Simulation summary

[optB88-vdW] ZnAg2GeTe4 (I-4, no. 82): computed electronic band gap = 0.00 eV
[DFT-PBEsol] Zr2PdAuGa2 (P-3m1), 2 + 2 superlattice: density of states within about 0.4 eV of the Fermi energy = 0.553 states/eV per atom, Voigt–Reuss–Hill shear modulus = 61.54 GPa, modulus of elasticity (Hill average) = 161.1 GPa, VRH Poisson's ratio = 0.309, longitudinal wave velocity of the polycrystalline aggregate = 4.701 km s⁻¹, polycrystalline transverse sound velocity = 2.474 km s⁻¹
[DFT-PBEsol] Cu4YLaLi2P4 (P-3m1, no. 164), superlattice period 2 + 2: density of states within about 0.4 eV of the Fermi energy = 0.108 states/eV per atom
[PET-OMat-S (machine-learned potential)] NiPtCoSi3 (R3m, no. 160): C44 = 47.84 GPa, VRH Poisson's ratio = 0.444, longitudinal wave velocity of the polycrystalline aggregate = 4.649 km s⁻¹, polycrystalline transverse sound velocity = 1.482 km s⁻¹, Debye temperature from elastic wave velocities = 208.9 K
[PET-OMat-S (machine-learned potential)] AuSr2 (Fm-3m, no. 225): Voigt–Reuss–Hill shear modulus = 5.68 GPa, modulus of elasticity (Hill average) = 15.83 GPa, C11 = 51.09 GPa, C12 = 11.44 GPa, C44 = 1.57 GPa, highest zone-center phonon frequency of the computed cell = 119.0 1/cm
[DFT-PBEsol] Ir2Ru3Cu3 (P-6m2, no. 187), superlattice period 1 + 1: ΔHf = 0.23 eV per atom
[DFT (LDA)] BaSrMg2O8 (C2), 1 + 1 superlattice: conduction-band effective mass = 1.48 m_e
[BLYP] Zr3Pb (I4/mmm, no. 139) (remark: doubtful: it includes the strain energy of another functional's geometry): ΔHf = -0.05 eV per atom